DFT results

| crystal | case | functional | remark | result |
|---|---|---|---|---|
| HCO on EtCp-precovered Mo(110) (2.3 EtCp/nm²) | slab area 1.75 × 10⁻¹⁴ cm² per cell | optB88-vdW//rev-vdW-DF2 | the same calculation in rev-vdW-DF2 missed its lab check on clean surfaces | formation energy (against CH4(g), H2O(g) and H2(g)) 0.28 eV |
| adsorbed RhCl2 on RhAl(110) (mixed Al/Rh termination, Al(CH3) precoverage 6.9 nm⁻²) | 1.01 nm² cell | optB88-vdW//rev-vdW-DF2 | the same calculation in rev-vdW-DF2 missed its lab check on clean surfaces; an adsorbed state may be short-lived; only a state on top of the layer, and a chemisorbed one may have been missed | formation energy (against Rh(s), HCl(g) and H2(g)) 1.93 eV |
| CH2CHCH2 adsorbed on N/Ti-terminated TiN(100) | - | r2SCAN+rVV10//rev-vdW-DF2 | the same calculation in rev-vdW-DF2 missed its lab check | formation energy (against CH4(g) and H2(g)) 2.61 eV |
| Si vacancy defect near the (001) Si/Al$_2$O$_3$ interface | 4.6 Å from interface 1 into the Si, upper (001) Si face in contact with Al$_2$O$_3$, 4×Si bonds at the site, E$_F$ at Si valence-band top, chemical potential from Si | DFT-r2SCAN | one site in one model; a nearby site is lower; a lower state of another sort isn't counted; not converged with the cell's size; not checked against measurements | formation energy (charge +1) 3.37 eV |
| Al(CH3CH(CH2)CH3)2Cp adsorbed on Al-terminated D023-ZrAl3(110) | - | optB88-vdW//rev-vdW-DF2 | the same calculation in rev-vdW-DF2 missed its lab check; some starts fell apart, so it may be short-lived | formation energy (against Al(CH3CH(CH2)CH3)2Cp(g)) -1.41 eV; formation energy (against Al(s), CH4(g) and H2(g)) 9.25 eV |
| C interstitial near the 4H-SiC(11$\bar{2}$0)/nitrided SiO$_2$ interface | 0.1 Å into the amorphous SiO2 from interface 2, bonded to 1 H + 1 N + 1 Si at charge +2, bonded to 1 O + 2 Si at charge -2, Fermi level at the VBM of 4H-SiC, against graphite | DFT-HSE06 | one site in one model; includes a wider rearrangement of the stack; its rebonding leaves an atom further out short of a bond; not converged with the cell's size; not checked against measurements | formation energy (charge -2) 10.47 eV |
| Sn on Ga's site near the interface of amorphous HfO2 on amorphous InGa3Zn2O8 | 1.4 Å into the amorphous InGa3Zn2O8 from interface 1, at a site bonded to 5 O, Fermi level at the VBM of amorphous InGa3Zn2O8, against grey Sn and α-Ga | DFT-r2SCAN | one site in one model; includes a wider rearrangement of the stack; a lower state of another sort isn't counted; not converged with the cell's size; not checked against measurements | formation energy (charge +1) -0.89 eV |
| Cl interstitial in amorphous In-Ga-Zn-O (In:Ga:Zn = 1:4:1) | at a site where it relaxes in charge state -1 to a chloride ion with one Cl–Zn bond of 2.43 Å and two Cl–In bonds of 2.83 and 3.00 Å, Fermi level at the CBM, relative to ½Cl$_2$ | DFT-HSE06 | a learned potential made the glass; not checked against measurements; one site in one model | formation energy (charge -1) -0.56 eV |
| O vacancy near the interface of Hf$_{0.5}$Zr$_{0.5}$O$_2$/SiO$_2$ on Si(001) | 0.9 Å into the amorphous SiO2 from interface 2, the first interface of SiO2 with Hf0.5Zr0.5O2, at a site bonded to 1 Si + 1 Zr, Fermi level at the VBM of Si, against O2 molecules | DFT-r2SCAN | one site in one model; not checked against measurements | formation energy (charge +1) 6.34 eV; formation energy (charge 0) 6.13 eV |
| AlClI on η2-CuAl(001), Al/Cu termination, axes chosen so that b < c < a | - | rev-vdW-DF2 | this method missed its lab check | formation energy (against Al(s), HCl(g), HI(g) and H2(g)) -3.35 eV |
| SiHI2 adsorbed on Si-terminated PtSi(011) (axes b < a < c) precovered with 6.3 Cl per nm² | 1.58 nm² cell | RPBE//rev-vdW-DF2 | the same calculation in rev-vdW-DF2 missed its lab check on clean surfaces | formation energy (against HI(g), SiH4(g) and H2(g)) 0.47 eV; change in adsorption energy from the clean surface (positive if weaker) 2.33 eV |
| atomic H adsorbed on Rh(211) precovered with 3.7 Si per nm² | 1.07 nm² cell | rev-vdW-DF2 | this method missed its lab check on clean surfaces | formation energy (against H2(g)) -0.59 eV; change in adsorption energy from the clean surface (positive if weaker) -0.03 eV |
| a Si vacancy near the interface of Si2N2O on Si(001) | 3.5 Å into the Si from interface 1, at a site bonded to 4 Si, Fermi level at the VBM of Si, against Si | DFT-r2SCAN | one site in one model; a broken-symmetry spin state; not checked against measurements | formation energy (charge +1) 4.15 eV; formation energy (charge 0) 4.03 eV |
| an O vacancy near the interface of amorphous Al2O3 on bixbyite In2O3(001) | 5.1 Å into the amorphous Al2O3 from interface 2, at a site bonded to 3 Al, Fermi level at the VBM of bixbyite In2O3, against O2 molecules | HISS | one site in one model; not checked against measurements | formation energy (charge +1) 2.84 eV; formation energy (charge 0) 7.28 eV |
| CC(O)CC(O)O_ads on iridium (100) | - | r2SCAN+rVV10//rev-vdW-DF2 | the same calculation in rev-vdW-DF2 missed its lab check | formation energy (against CH4(g), H2O(g) and H2(g)) 6.24 eV |
| interstitial O near the Si(111)/SiO$_2$ interface | 0.9 Å into the Si from interface 1, bonded to 2 Si at charge 0, Fermi level at the VBM of Si, against O2 molecules | DFT-HSE06 | one site in one model; the defect moves or rebonds away from this site; not checked against measurements | formation energy (charge 0) -3.23 eV |